TaHfMoP3 (R3) | PBEsol | bulk modulus K 197 GPa
MgLaNi2Zn2 (P-3m1) | HSE06 | bulk modulus K 79 GPa